| Formula | System | Method | Remark | Result |
|---|---|---|---|---|
| bare (100) face of TiN | tricarbonyl(trimethylenemethane)ruthenium adsorbed on a full inhibitor layer of 2,2,6,6-tetramethyl-3,5-heptanedione (enol) (bound by Hthd → C11H19O2* + ½ H2; 1.7 per nm²), less one molecule per cell,, 1.78 nm² surface unit cell, gas-phase pressure of 10 Pa | transition-state theory on r²SCAN+rVV10 | not checked against measurements; its electronic state is in doubt; with estimated vibrations | log10 of the equilibrium fractional coverage by the intact molecule, ignoring reactions (250 °C) -1.0 |
| a-SiO2 with an OH site density of 4.1 sites/nm² | Si(NCO)4 adsorbed on a full inhibitor layer of (dimethylamino)trimethylsilane (bound by SiMe3(NMe2) + H* → SiC3H9* + C2H7N; 2.8 per nm²), less one molecule per cell,, surface cell area 1.45 nm² | optB88-vdW//r²SCAN+rVV10 | not checked against measurements; one patch of a glass that a learned potential made; the slab has a lower form | molecular adsorption energy (negative if bound) -1.10 eV |